DFT results

Formula; System; Theory; Remark; G(top) − G(bottom) at 25 °C for the two points that set the ωB97M-V barrier [kJ/mol]
oxidation by aqueous peracetic acid (PAA) of the Si-H bond in silicon modeled as a Si(SiH3)2F-H cluster; 1 M etchant, +3 explicit H2O, multi-step oxidation; B3LYP-D4/C-PCM; this method missed its lab check; 76.7
reaction in water in which peracetic acid oxidizes the Si–Si bond of SiF3–SiH3 (a molecular model of silicon); 1 M etchant, +3 explicit H2O, multi-step oxidation; B3LYP-D4/C-PCM; this method missed its lab check; 30.3
H3O⁺-assisted cleavage of the Si–N bond of Si(NHSiH3)(NH2)2-NHSiH3 (a Si3N4 model cluster) by HF in water; associative mechanism, 3 additional explicit waters, preformed etchant complex at 1 mol/L; B3LYP-D4/C-PCM; "this method missed its lab check; probably overstates the barrier, as another protonated group would leave first; ωB97M-V's Si-N barriers are far below those from measured etch rates"; 62.4
Si–Si bond cleavage in the SiGe cluster model SiH(GeH3)(SiH3)-SiH3 by HF2⁻ in aqueous solution; 3 additional explicit water molecules, 1 M etchant, associative mechanism; B3LYP-D4/C-PCM; this method missed its lab check; 140.5